First-principles data

## Cd2HgSeTe2 (P3m1), (11-20) surface, 9.0 Å film
LDA results
valence band maximum below the vacuum level: 5.48 eV

## TlAlPAs (P3m1, no. 156), (112̄0) surface plane, t_film = 6.2 Å
optB88-vdW results
valence band maximum below the vacuum level: 5.56 eV

## LiCl, (110) film, about 7 Å thick, with Ag for the outermost Li
PBEsol results
valence band maximum below the vacuum level: 6.06 eV

## In2PSb (R3m), (11-20) surface, 8.8 Å film
PBEsol+D3(BJ) results
valence band maximum below the vacuum level: 4.78 eV

## NaCl-type strontium telluride, (110) surface plane, t_film = 7.1 Å
PBE results
valence band maximum below the vacuum level: 3.81 eV

## SiSn (P6₃/mmc, no. 194), (0001) surface plane, 6.9 Å thick hydrogen-passivated film
PBEsol results
valence band maximum below the vacuum level: 4.67 eV

## indium aluminum nitride InAlN₂ (P3m1, no. 156), (112̄0) surface plane, t_film = 6.6 Å
PBEsol results
valence band maximum below the vacuum level: 5.50 eV

## tetragonal hafnium oxide, (100) surface plane, t_film = 8.8 Å
PBE results
valence band maximum below the vacuum level: 5.18 eV

## β-lutetium pyrosilicate, (110) surface plane, t_film = 10.6 Å
PBE results
valence band maximum below the vacuum level: 6.63 eV

## BiSb₅Se₃Te₆ (Cm, no. 8), 2D form, 2-layer
revPBE+D3(BJ) results
valence band maximum below the vacuum level: 4.68 eV

## Zn4S3Se (P3m1), (11-20) surface, 7.7 Å film
revPBE results
valence band maximum below the vacuum level: 6.00 eV

## HfZrO4 (Pmmn), (100) surface, 7.2 Å film
HSE06@PBE results
valence band maximum below the vacuum level: 7.17 eV

## strontium sulfide, (001)-oriented slab, around 12 angstroms thick, outermost strontium swapped out for barium
revPBE results
valence band maximum below the vacuum level: 3.67 eV

## indium copper oxide In₃Cu₅O₄ (P2, no. 3), (100) surface plane, t_film = 4.5 Å
r²SCAN results
valence band maximum below the vacuum level: 4.40 eV

## rhombohedral perovskite lanthanum aluminate, (112̄0) surface plane, t_film = 10.7 Å
PBE+D3 results
valence band maximum below the vacuum level: 6.24 eV

## GeSb₂STe₃ (R3m, no. 160), 2D form, 1 layer thick
rev-vdW-DF2 results
remark: doubtful
valence band maximum below the vacuum level: 4.56 eV

## ZnZrO3 (R3c), (11-20) surface, 7.9 Å film
revPBE results
valence band maximum below the vacuum level: 6.03 eV

## BiSb₃Se₂Te₄, 2D form
PBE+rVV10L results
valence band maximum below the vacuum level: 5.15 eV

## In₄AlP₂As₃ (I4̄m2, no. 119), (100) surface plane, t_film = 6.3 Å
r2SCAN+D3(BJ) results
valence band maximum below the vacuum level: 5.25 eV

## SnGeSe₂ (Pmc2₁, no. 26), 2D form, 3-layer
LDA results
remark: doubtful
valence band maximum below the vacuum level: 4.06 eV

## Ba₃ZnP₂S (P4/mmm, no. 123), (110) surface plane, t_film = 13.2 Å
PBE results
valence band maximum below the vacuum level: 3.35 eV

## SnGe₃I₈ (R3̄m, no. 166), 2D form, 1 layer thick
rVV10 results
valence band maximum below the vacuum level: 5.87 eV

## chalcopyrite magnesium silicon nitride (I4̄2d, no. 122), (110) surface plane, t_film = 6.5 Å
PBEsol results
valence band maximum below the vacuum level: 5.27 eV

## chalcopyrite silver indium telluride, (110) surface plane, t_film = 9.3 Å
r²SCAN results
valence band maximum below the vacuum level: 5.39 eV